Computed values

La2O2Se (lanthanum oxyselenide) (space group P-3m1) by r2SCAN+rVV10 → net moment 0.00 μB per atom
GaAlS2 (space group C2/m) by r2SCAN → calculated least direct gap 2.00 eV